Simulation summary

1. h-BN (P6₃/mmc, no. 194), V_B–V_N pair, at the measured lattice, charge 0, atom: B with 2 N at 1.44 to 1.49 Å and 1 B at 1.94 Å, 1.3 Å from the defect: PBEsol ΔSCF on r2SCAN geometries (remark: such values missed their lab check, which had only other elements) EB(B 1s) − EB(B 1s, perfect crystal) -0.20 eV